ordered Sn1.5Ge1.5N4 [Pm] (biaxially strained by -3% in the (001) plane) was studied in PBEsol (remark: doubtful), where its hole effective mass (harmonic mean over directions) equals 1.929 mₑ.
SrPbTiSnO6 [Pmm2] (biaxially strained by +1.5% in the (001) plane) was studied in LDA, where its hole effective mass (harmonic mean over directions) equals 0.706 mₑ, its energy relative to the unstrained structure equals 5.568 meV atom⁻¹ and its average in-plane normal stress (+ tensile, − compressive) equals 4.670 GPa.
Within PBE, ordered Ge0.5Si0.5O2 [P-3m1] is found to have a hole effective mass (harmonic mean over directions) of 1.967 mₑ.
SnGe2O6 [C222] (pressure: 5 GPa) was studied in PBE (remark: doubtful), where its hole effective mass (harmonic mean over directions) equals 3.244 mₑ.